DFT results

| crystal | space group | case | measured | method | remark | result |
|---|---|---|---|---|---|---|
| rocksalt barium monoxide | Fm-3m | - | - | vdW-DF2 | - | volume per atom 23.0 A^3/atom |
| AgCl3 | R-3m | - | - | BEEF-vdW | - | volume per atom 28.4 A^3/atom |
| V4Cr | R-3m | P = 12 GPa | - | DFT-r2SCAN | - | calculated bandgap 0.00 eV |
| Re2S2SeTe | P3m1 | - | - | LAK | doubtful: it includes the strain energy of another functional's geometry | formation enthalpy 0.02 eV/atom |
| rocksalt sodium hydride | - | - | formation enthalpy = -13.7 kcal/mol (rock-salt, 298 K) | DFT-PBEsol | - | formation enthalpy -0.22 eV/atom |
| HfPd5 | Cmmm | - | - | DFT-HSE06 | - | formation enthalpy -0.78 eV/atom |
| Cu4Hg2SiGeS8 | Pm | -1% axial strain in the [100] direction | - | DFT-HSE06 | - | cell parameter a 6.252 Å; b 7.701 Å; c-axis lattice parameter 6.575 Å; ρ_calc 5.312 g/cm³; average nearest-neighbor distance 2.262 Å; shortest Hg–neighbor distance in the first coordination shell 2.540 Å |
| SnPb3Ge8 | Cm | - | - | MACE-MPA-0 (machine-learned potential) | - | Voigt–Reuss–Hill shear modulus 16.43 GPa; Young's modulus (Voigt–Reuss–Hill average) 44.02 GPa; highest zone-center phonon frequency of the computed cell 232.2 1/cm; E_mix (ref. SnGe2 and PbGe2, both Imma) 8.445 meV per atom; VRH Poisson's ratio 0.339; longitudinal sound speed in the polycrystalline material 3.236 km s⁻¹ |